We ran LAK on r²SCAN geometries on an In atom (bonded to 6 O; to 5 O without the defect; 2.65 Å from the defect) at an O vacancy holding two H (charge +2; as one H on metal and a hydroxyl; the missing O was bonded to 2 Ga and 1 Zn; nearest metals Ga at 1.8 Å, Ga at 1.9 Å, Zn at 2.5 Å, Zn at 3.9 Å and Ga at 3.9 Å) in a-InGaZnO4 (remark: such values missed their lab check, which had only other elements; a learned potential made the glass) and found that its quadrupole coupling C_Q of ¹¹⁵In is 340 MHz.